First-principles data

Calculations on KAsF6 (potassium hexafluoroarsenate(V)) (space group R-3) (same cell size and shape as RbAsF6) with PW91 yield a computed energy gap of 4.89 eV.
Experiment gives unstrained Li3Bi (cubic, Fm-3m) a density of 4.98 g/cm³. Calculations on Li3Bi (trilithium bismuthide) (space group P63/mmc) (under uniaxial strain of +2.4% in the [11-20] direction) with DFT (PBEsol) yield a unit-cell edge length c of 8.425 Å, a calculated density of 4.563 g/cm³, an average distance from each atom to its closest neighbor of 2.741 Å, a shortest Li–neighbor distance in the first coordination shell of 2.740 Å, a distance from lithium to the furthest atom in its first coordination sphere of 3.145 Å and an average lateral strain of -0.250 %.
Calculations on Li3GeC2 (space group Imm2) with DFT (PBE) yield a formation energy per atom of 0.30 eV per atom.
With DFT-LDA, we obtain for SbTe4 (space group P4/mcc) (remark: doubtful) a N(E) within ~0.2 eV of EF of 0.364 states/eV per atom.
Calculations on ordered Hf0.25Ti0.75O2 (space group P2) (under uniaxial strain of +1% in the [001] direction) with GFN1-xTB (tight binding) yield a computed energy gap of 1.78 eV.
Calculations on GaAl5N6 (space group P31m) ((11-20)-plane biaxial strain: -1%) with DFT (PBE) yield an εs of 8.9.
With DFT (PBE), we obtain for WNbGe2Si2 (space group P4mm) a calculated density of 8.783 g/cm³, an average distance from each atom to its closest neighbor of 2.685 Å, a lattice parameter a of 3.310 Å, a unit-cell edge length c of 8.249 Å and a mean distance between the niobium site and the 10 closest atoms of 2.733 Å.
With Stillinger-Weber (force field), we obtain for Cd2Zn2S3Se (space group P3m1) (+1.5% biaxial strain in the (0001) plane) a strain energy per atom of 4.444 meV atom⁻¹ and a mean biaxial stress (tension positive) of 2.039 GPa.